Calculated properties

## triclinic Gd1 In7 Se20 (P1)
r²SCAN+rVV10 results
remark: the magnetic order is undecided
maximum atomic magnetic moment μ_max: 6.99 μB
volume magnetization μ0M: 0.10 T
energy advantage of parallel spin alignment over the best alternative arrangement: 0.0 meV per magnetic atom